r2SCAN+rVV10 gives the reaction NH3(g) → NH2* + H* (dissociative adsorption; NH2 goes to the Ge adatom and H to the Ge rest atom) at an adatom and the nearest rest atom (bare Ge and bare Ge) on clean (111) surface of germanium in its 2×2 adatom reconstruction (surface supercell of 1.66 nm²) a TS distance between the N and Ge atoms that become bonded of 1.97 Å, a TS distance between the H and Ge atoms that become bonded of 1.70 Å, a TS bond length of the N–H bond that is cleaved of 1.53 Å and a lower bound on the imaginary mode frequency at the first-order saddle point of 957 1/cm.